HSE06 on r²SCAN geometries run on amorphous phase of In-Ga-Zn-O with 1:1:4 cation stoichiometry, In atom (bonded to 6 O; 3.92 Å from the defect) at an O vacancy holding one H (charge -1; as H on metal; the missing O was bonded to 1 In and 3 Zn; nearest metals Zn at 1.6 Å, Zn at 1.8 Å, In at 2.0 Å, Zn at 2.1 Å and Zn at 3.5 Å) (remark: such values missed their lab check, which had only other elements; a learned potential made the glass; it may ionize in a larger cell; metals trap two of the electrons, and in HSE06 such forms are almost never as stable as charge +1) finished: quadrupole coupling C_Q of ¹¹⁵In = 96 MHz
transition-state theory on r²SCAN+rVV10 run on amorphous sp²-BN, one NH3 molecule, at one cell's bottleneck, in a ring of 7 B and 7 N atoms, centred 1.29 Å from the nearest atom of the undisturbed glass, closest contact N to B 1.45 Å (remark: not checked against measurements; the glass is a bond-switching model; bonds of the glass change; may hold only below about 10^-11 Pa; for the intact gas, which may also react with the glass; a lower path may be missing; uncertain by an order of magnitude or more; a real film may be far more permeable) finished: log10 of the permeability in mol/(m s Pa) (that cell's, dilute gas, 25 °C) = -68.9